Simulation summary

PbAl2Si2O8 (space group P-3); DFT (r2SCAN); shear modulus 42 GPa; Young's modulus 111 GPa
ZnCoSe2 (space group I-42d), (110)-oriented surface, slab: large; the study of adsorption in HSE06 (starting from r²SCAN+rVV10's structures); adsorption energy of CO by HSE06 -0.71 eV